Computed values

At the SevenNet-l3i5 (machine-learned potential) level, Al4NiZn3 (P4/mmm) shows an arithmetic mean of the Voigt and Reuss shear moduli of 12.04 GPa, a Hill Young's modulus EH of 34.66 GPa, a c11 of 128.5 GPa, a c12 of 100.6 GPa, a c13 of 76.79 GPa and a c33 of 107.5 GPa. At the MACE-MPA-0 (machine-learned potential) level, PtPdSr₂H₈ (C2/m, no. 12) shows an arithmetic mean of the Voigt and Reuss shear moduli of 19.96 GPa, a Hill Young's modulus EH of 51.24 GPa, a maximum phonon frequency at Γ (simulation cell) of 2104 cm-1, a mixing energy relative to SrPtH₄ and SrPdH₄ in the Immm structure of -0.497 meV atom⁻¹, a Poisson's ratio from the Hill-averaged bulk and shear moduli of 0.284 and a longitudinal sound velocity vl (polycrystalline) of 3.532 km/s. At the PET-OMat-S (machine-learned potential) level, Na2Pb2Se3 (C2/m) shows an arithmetic mean of the Voigt and Reuss shear moduli of 9.75 GPa, a Hill Young's modulus EH of 25.40 GPa, a Poisson's ratio from the Hill-averaged bulk and shear moduli of 0.302, a longitudinal sound velocity vl (polycrystalline) of 2.646 km/s, a speed of sound (shear waves, polycrystal) of 1.408 km/s and a Debye temperature from elastic constants of 145.1 K. According to SevenNet-l3i5 (machine-learned potential), SnLi₂GeSe₃S (Cm, no. 8) has an arithmetic mean of the Voigt and Reuss shear moduli of 10.46 GPa, a Hill Young's modulus EH of 26.83 GPa, a maximum phonon frequency at Γ (simulation cell) of 330.8 cm-1, a Poisson's ratio from the Hill-averaged bulk and shear moduli of 0.282, a longitudinal sound velocity vl (polycrystalline) of 2.962 km/s and a speed of sound (shear waves, polycrystal) of 1.632 km/s. According to MACE-MPA-0 (machine-learned potential), GaHg₂NaTe₄ (I4̄2m, no. 121) has an arithmetic mean of the Voigt and Reuss shear moduli of 8.85 GPa, a Hill Young's modulus EH of 23.97 GPa, a c11 of 40.65 GPa, a c12 of 24.27 GPa, a c13 of 23.44 GPa and a c33 of 28.90 GPa. At the GGA-PBEsol level, BaAl₂S₄ (barium aluminum sulfide) (I422, no. 97) shows an arithmetic mean of the Voigt and Reuss shear moduli of 21.01 GPa, a Hill Young's modulus EH of 52.83 GPa, a c11 of 58.80 GPa, a c12 of 18.77 GPa and a c13 of 18.87 GPa. According to GGA-PBEsol, PbCd₂SrTeSe₃ (Pm, no. 6) has an arithmetic mean of the Voigt and Reuss shear moduli of 13.45 GPa, a Hill Young's modulus EH of 36.33 GPa, a Poisson's ratio from the Hill-averaged bulk and shear moduli of 0.350, a longitudinal sound velocity vl (polycrystalline) of 3.132 km/s and a speed of sound (shear waves, polycrystal) of 1.504 km/s. At the GGA-PBEsol level, GaIn₅As₄Sb₂ (C222, no. 21) shows an arithmetic mean of the Voigt and Reuss shear moduli of 24.76 GPa, a Hill Young's modulus EH of 64.12 GPa, a maximum phonon frequency at Γ (simulation cell) of 224.4 cm-1, a Poisson's ratio from the Hill-averaged bulk and shear moduli of 0.295, a Vickers hardness predicted by an empirical model of 3.739 GPa and a longitudinal sound velocity vl (polycrystalline) of 3.892 km/s. At the PET-OMAD-S+D3(BJ) (machine-learned potential) level, Cd₂Ag₂Ba₂S₅ (C2/m, no. 12) shows an arithmetic mean of the Voigt and Reuss shear moduli of 21.44 GPa, a Hill Young's modulus EH of 56.60 GPa, a maximum phonon frequency at Γ (simulation cell) of 313.3 cm-1, a Poisson's ratio from the Hill-averaged bulk and shear moduli of 0.320, a longitudinal sound velocity vl (polycrystalline) of 3.696 km/s and a speed of sound (shear waves, polycrystal) of 1.902 km/s. According to PET-OMAD-S (machine-learned potential), In₂MgPd₃ (P3̄m1, no. 164) has an arithmetic mean of the Voigt and Reuss shear moduli of 35.23 GPa, a Hill Young's modulus EH of 96.22 GPa, a maximum phonon frequency at Γ (simulation cell) of 243.4 cm-1, a mixing energy relative to PdIn and PdMg in the Pm3̄m structure of -48.63 meV atom⁻¹, a Poisson's ratio from the Hill-averaged bulk and shear moduli of 0.366 and a longitudinal sound velocity vl (polycrystalline) of 4.172 km/s. According to PET-OMat-S (machine-learned potential), Zn₃HgMg₂S₆ (P3m1, no. 156) has an arithmetic mean of the Voigt and Reuss shear moduli of 23.66 GPa, a Hill Young's modulus EH of 62.61 GPa, a c11 of 90.30 GPa, a c12 of 44.66 GPa, a c13 of 37.79 GPa and a c33 of 110.2 GPa. At the SevenNet-0 (machine-learned potential) level, PdAlO2 (R-3m) shows an arithmetic mean of the Voigt and Reuss shear moduli of 78.31 GPa, a Hill Young's modulus EH of 208.0 GPa, a c11 of 306.3 GPa, a c12 of 133.5 GPa, a c13 of 105.5 GPa and a c33 of 553.1 GPa.